Ru(0001), with a quarter layer of O in hcp hollows (2×2) versus amorphous SiO2 with 4.1 OH per nm², initial uptake of tetrakis(ethylmethylamido)hafnium with no inhibitor, precursor at 10 Pa / transition-state theory on optB88-vdW//r2SCAN+rVV10 (no better than guessing on published processes) (remark: r2SCAN+rVV10 missed its lab check on sticking probabilities; first steps on ideal surfaces, not a film's selectivity; one patch of a glass that a learned potential made; the slab has a lower form; this approach missed its lab check on selectivity; uptake on O-covered Ru may be too high; uptake on SiO2 may be too high) / log10 of the uptake rate on O-covered Ru over that on SiO2 (150 °C) 0.0 / log10 of the uptake rate on O-covered Ru over that on SiO2 (250 °C) 0.0 / log10 of the uptake rate on O-covered Ru over that on SiO2 (350 °C) 0.0